Simulation summary

According to HSE, the Si_{Y}-Ge_{Y} complex in cubic yttrium oxide (charge +1, spin 1/2, on the Y site with 6 O at a mean 2.28 Å and the Y site with 6 O at a mean 2.28 Å, about C1 symmetry, nucleus: Ge with 3 O at 1.82 to 1.89 Å, part of the defect and with the most spin) (remark: this charge is never the stable one; the isotropic part lacks core polarization) has a ⁷³Ge hyperfine principal value A_1 (ordered by increasing magnitude) of -758 MHz, a ⁷³Ge hyperfine principal value A_2 (ordered by magnitude) of -759 MHz and a largest-magnitude principal value of the ⁷³Ge hyperfine tensor of -809 MHz.

According to HSE, Ti_{Ge} in α-quartz germanium dioxide (charge +1, spin 1/2, about C1 symmetry, nucleus: Ge with 4 O at 1.71 to 1.85 Å, 1.85 Å from the atom with the most spin) (remark: a lower, rearranged state exists; the isotropic part lacks core polarization) has a ⁷³Ge hyperfine principal value A_1 (ordered by increasing magnitude) of 11.1 MHz, a ⁷³Ge hyperfine principal value A_2 (ordered by magnitude) of 11.5 MHz and a largest-magnitude principal value of the ⁷³Ge hyperfine tensor of 12.4 MHz.

According to HSE, C on Ge's site next to a vacancy of Ge in diamond-cubic Ge [Fd-3m] (at the measured lattice, charge -3, spin 1/2, about Cs symmetry, nucleus: Ge with 4 Ge at 2.45 to 2.46 Å, 5.81 Å from the atom with the most spin) (remark: the isotropic part lacks core polarization) has a ⁷³Ge hyperfine principal value A_1 (ordered by increasing magnitude) of -1.32 MHz, a ⁷³Ge hyperfine principal value A_2 (ordered by magnitude) of -1.56 MHz and a largest-magnitude principal value of the ⁷³Ge hyperfine tensor of -3.82 MHz.

According to HSE, Ge on Si's site next to S on Si's site in diamond cubic Si [Fd-3m] (charge +1, spin 1/2, about C3v symmetry, nucleus: Ge with 3 Si at 2.36 Å, part of the defect and with the most spin) (remark: the isotropic part lacks core polarization) has a ⁷³Ge hyperfine principal value A_1 (ordered by increasing magnitude) of -32.9 MHz, a ⁷³Ge hyperfine principal value A_2 (ordered by magnitude) of -32.9 MHz and a largest-magnitude principal value of the ⁷³Ge hyperfine tensor of -88.1 MHz.